DFT results

r²SCAN+rVV10 predicts that SiH2Cl2 adsorbed on fluorinated hexagonal La2O3(0001), with 15.0 F per nm² (coverage 0.83 per nm², intact) (remark: one of several forms of this termination; the surface is metastable, as it has a lower form) has a net Bader charge on the adsorbate of 0.04 e and a vacuum level shift on adsorption of -0.32 eV. ωB97X-D3(BJ) gives the gas-phase oxidative addition of HF to Rh(acac) to give RhH(acac)F (acac: acetylacetonate) (remark: a ground state's spin is unsure) a reaction entropy at 298 K and 1 bar of -149.6 J/(mol K) and a zero-point contribution to the reaction enthalpy of 6.1 kJ/mol. rev-vdW-DF2 predicts that the elementary step HfI4* → HfI3* + I* at the Hf/N-terminated (100) surface of HfN (remark: this method puts whole depositions too far uphill) has a reaction energy (each species adsorbed separately) of 0.51 eV. r²SCAN on r²SCAN+rVV10 geometries gives an F atom (in F5W; bonded to W; F-W 1.89 Å) of the adsorbed product of the step O-H* + WF6 → O-WF5* + HF on hydroxylated bixbyite In2O3(111) surface with 3.4 bridging OH groups per nm² (surface coverage 0.56 nm⁻²) (remark: the product may have lower forms; less sure, as electrons probably drifted into a level that the hole pulls down) a Bader charge of F (with the core hole, counting its charge) of 0.04 e and an adsorbate's gain of Bader electrons with the core hole (which overstates the charge transfer) of 0.33. r²SCAN+rVV10 predicts that wurtzite-type AlN with strontium substituted on 12.5% and hafnium on 12.5% of the cation sites (fully relaxed, single Al36Sr6Hf6N48 SQS) (remark: this method missed its lab check) has an electromechanical coupling kt² of 6.3 %. optB88-vdW//rev-vdW-DF2 predicts that adsorbed NH3 on the iridium (211) surface already bearing 1.6 methylcyclopentadienyl groups per square nanometer (surface cell area 1.82 nm²) (remark: the same calculation in rev-vdW-DF2 missed its lab check on clean surfaces; the clean surface's cell may differ in width) has a change in adsorption energy from the clean surface (positive if weaker) of 0.28 eV. TASK on r²SCAN geometries predicts that crystalline InGaZnO4 (R3m) at a substitutional B doping level of 1.4×10²¹/cm³ (Zn-site fraction 11.1%) (Ga and Zn ordered into separate layers, periodic C1h impurity centers in the neutral charge state, lattice vectors from r2SCAN before doping, SOC off) (remark: not checked against measurements; another form is close in energy, and other methods may prefer it) has a band velocity relative to the undoped band's (corrected for the array's band folding, at the Fermi surface) of 0.98, a spectral weight kept by the unfolded band (at the Fermi surface) of 94 %, a share of the band on B (at the Fermi surface) of 0.4 % and a share of the band on the replaced atom before doping (at the Fermi surface) of 0.8 %. r2SCAN predicts that an O atom (bonded to 2 Ga and 1 Zn; 3.43 Å from the defect) at interstitial H (charge -1; as a hydroxyl; nearest metals Ga at 2.5 Å, Ga at 2.6 Å, Ga at 2.6 Å, In at 2.8 Å and In at 2.8 Å) in amorphous multicomponent oxide with In, Ga and Zn cations in a mole ratio of 3:2:1 (remark: not checked against measurements; a learned potential made the glass; it may ionize in a larger cell; metals trap two of the electrons, and in HSE06 such forms are almost never as stable as charge +1; includes a lasting rearrangement of the glass; without the cell's charged background, about 0.2 eV higher per unit of positive charge; with the core hole its sign may differ) has an initial-state O 1s binding-energy shift (relative to its element's mean in the defect-free film) of 0.64 eV and an initial-state O 1s binding-energy shift (relative to the same atom without the defect) of 0.09 eV.